- Y5RhPt2 [Pbam, #55]: r²SCAN reflectance trough wavelength 440 nm, R at the reflectance dip 31 %
- Sc2InSb [I-4m2]: r²SCAN reflectance trough wavelength 570 nm, R at the reflectance dip 49 %